Calculated properties

amorphous HfO2 with 6.7 OH per nm², reaction Hf(OiPr)4 → Hf(OiPr)3* + OiPr* (Hf(OiPr)4 = tetraisopropoxohafnium), 2.39 nm² cell; r2SCAN+rVV10 (remark: one patch of a glass that a learned potential made; other bonds change too; the saddle may be that of another motion); Hf-O distance at the transition state (a bond that the reaction forms, shorter of two) 2.09 Å; Hf-O distance at the transition state (a bond that the reaction forms, longer of two) 2.23 Å; Hf–O separation at the saddle point for the bond that breaks 3.26 Å; lower bound on the imaginary frequency of the transition state 69 cm-1